Computed values

tetragonal CaO2 (I4/mmm); r²SCANh; computed band gap 4.61 eV
hexagonal Sr3BO3P (P6_3/mmc); HSE06; computed band gap 2.91 eV
orthorhombic Ni3Si2 (Pmmn); r2SCAN; computed band gap 0.00 eV
orthorhombic InLa3Po6 (Cmc2_1); HSE06; computed band gap 1.09 eV